DD-PBE0 on HSE06 geometries run on GaN, substitutional Mn on the Ga site next to a Ga vacancy defect, charge 0, spin 5/2, about Cs symmetry, nucleus: Mn with 4 N at 1.72 to 1.98 Å, part of the defect and with the most spin (remark: transition-metal guests' couplings missed their lab check; may be spin-contaminated; the orbital term is left out, and may be large) finished: isotropic ⁵⁵Mn hyperfine coupling a = -59.7 MHz, axial ⁵⁵Mn hyperfine coupling b (A∥ = a + 2b) = -31.8 MHz